We ran r²SCAN on Pb4Al6O12Te (I-43m, cubic) and found that its formation energy per atom is -2.5 eV/atom.